SG4 run on NaPSe3 in No. 2 (remark: doubtful: it includes the strain energy of another functional's geometry) finished: formation energy = -0.4 eV/atom
PBEsol run on BaZnSi (11-20) in No. 194, 8.6-Å-thick slab finished: surface energy = 0.8 J m-2
LDA run on Zr3Ta4C7 in No. 1, neutral carbon self-interstitial (C_i), 42-atom cell, chemical potentials of the pure elements (remark: doubtful: it includes the strain energy of another functional's geometry) finished: E_f = 3.3 eV
HSE06 run on LuCuAl in No. 157, neutral aluminum-on-lutetium antisite defect (Al_Lu), calculated in a cell of 27 atoms finished: N(E) within ~0.4 eV of EF = 0.387 states/eV per atom
OFR2 run on Cu3SbSe4 in No. 121, platinum on the antimony site (Pt_Sb), 1-in-4 replacement finished: N(E) within ~0.4 eV of EF = 0.430 states/eV per atom
PET-OMat-S (machine-learned potential) run on Ga2Al5As7 in No. 160, neutral aluminum-on-gallium antisite defect (Al_Ga) (site 1 of 2), 42-atom cell, chemical potentials of the pure elements finished: E_f = -0.3 eV
PBEsol run on Mn3Ir (111) in No. 221, 6.2-Å-thick slab (remark: doubtful) finished: vacuum work function = 5.2 eV
PET-OMat-S (machine-learned potential) run on Pt3PdCoNiSi6 in No. 6 finished: bulk elastic modulus = 173 GPa
PBEsol run on In5AlN3P3 in P3m1, neutral In-on-P antisite (site 3 of 3), 36-atom cell finished: N(E) within ~0.4 eV of EF = 0.161 states/eV per atom
HSE06 run on SrAuIn (100) in No. 62, 7.7-Å-thick slab finished: vacuum work function = 3.6 eV
r²SCAN run on L12 TaRh3 in No. 221, rhenium on the tantalum site (Re_Ta), 1-in-8 replacement finished: a-axis length = 3.858 Å, average of the 12 shortest interatomic distances from the doping site = 2.692 Å, relative variation of the volume per atom = -0.451 %
HSE12s run on Sr2Pt3Ga4Sn in P-4m2, K substituting for Sr, 1 in 8 finished: N(E) within ~0.4 eV of EF = 0.396 states/eV per atom
r²SCAN run on La2YO3 (11-20) in No. 164, 10.5-Å-thick slab finished: average distance from each atom to its closest neighbor = 2.334 Å, separation of the film's two opposite outermost atomic planes = 9.292 Å, minimum nearest-neighbour distance = 2.178 Å
HSE06 run on Ba2Ti3Se8 (110) in No. 12, 6.6-Å-thick slab finished: IP = 5.1 eV
GAM run on Pd7Cu4Ga (10-10) in No. 164, 7.3-Å-thick slab (remark: doubtful: it includes the strain energy of another functional's geometry) finished: surface energy = 1.4 J m-2
r²SCAN+rVV10 run on NiAgCu5 (11-20) in No. 160, 3.9-Å-thick slab finished: net spin moment = 0.1 μ_B/atom
r²SCAN run on Lu2ScAlO6 in No. 12, zirconium on the scandium site (Zr_Sc), 1-in-4 replacement finished: total spin magnetic moment of the cell = 1 μB, highest spin magnetic moment among all atomic sites = 0.308 μB
MACE-MPA-0 (machine-learned potential) run on SrMgZnGa2 in No. 119 finished: formation energy = -0.3 eV/atom
HSE06 run on HfPt3Se8, iron on the platinum site (Fe_Pt) (site 2 of 2) in a sheet, 1-in-9 replacement finished: vacuum work function = 5.7 eV
PBEsol run on K4H3F (100) in No. 139, 8.2-Å-thick slab finished: IP = 3.7 eV
HSE06 run on ordered Rb0.5K1.5NaAs in No. 156 finished: volume per atom = 34 Å3/atom
HSE12s run on CaIr2B2, (010) film, about 9 Å thick, with Mg for the outermost Ca finished: N(E) within ~0.2 eV of EF = 0.246 states/eV per atom
HSE06+D3(BJ) run on Ca2FeO3Br in No. 129, nanosheet, 1 layer thick (remark: not the ground state) finished: highest spin magnetic moment among all atomic sites = 4.028 μB
r²SCAN run on Sc3Ag3Te2Se4 in No. 12 finished: ρ = 6.083 g/cm³, average distance from each atom to its closest neighbor = 2.754 Å, a-axis length = 6.930 Å, b = 12.01 Å, c-axis length = 6.755 Å, interaxial angle β in the conventional cell = 90.15 deg
PBEsol run on 2H-CuAlO2 in P63/mmc, Pb substituting for Cu, 1 in 8 finished: substitution energy E_sub = 1.4 eV
rigid-ion Morse (force field) run on Sr2SiO4 (010) in No. 70, 12.7-Å-thick slab finished: surface energy = 0.9 J m-2
r²SCAN run on NiIn5 in I4/mcm, neutral Ni vacancy, 24-atom cell finished: N(E) within ~0.4 eV of EF = 0.362 states/eV per atom
r²SCAN run on ordered Mg0.2Hg0.2Zn0.6Te in No. 8, neutral magnesium-on-zinc antisite defect (Mg_Zn) (site 2 of 3), calculated in a cell of 30 atoms finished: avg. 1NN radial relaxation around the defect (+ outward, − inward) = 0.106 Å, maximum atomic displacement in the host lattice = 0.110 Å
PBEsol run on BaSr8Ca4 (100) in No. 87, 7.4-Å-thick slab finished: N(E) within ~0.2 eV of EF = 1.364 states/eV per atom
r²SCAN+SOC run on BeHg3S4 in No. 1, indium on the mercury site (In_Hg) (site 3 of 3), 1-in-12 replacement (remark: doubtful: it includes the strain energy of another functional's geometry) finished: substitution energy E_sub = -0.5 eV
MACE-MPA-0 (machine-learned potential) run on Mg2RuSn in No. 194 finished: bulk elastic modulus = 76 GPa
sX-LDA run on Cd2ZnSeTe2 (100) in No. 36, 6.6-Å-thick slab finished: E_vac − E_CBM = 3.9 eV